Computed values

r2SCAN+D3(BJ) predicts that a neutral native hydrogen interstitial in TaS2H (R3m) (28-atom host supercell, chemical potentials taken from the elemental phases) has a ΔEf of 2.1 eV. BEEF-vdW gives a neutral Cu interstitial in Hf2Cu2Ga (P4/mbm) (30-atom cell, from the pure elements) (remark: doubtful: it includes the strain energy of another functional's geometry) a ΔEf of 0.8 eV.